[r²SCAN] NdSm2Ta3O12 (P2/c) (remark: 4f moments left out): net magnetization = 0.0 μB per atom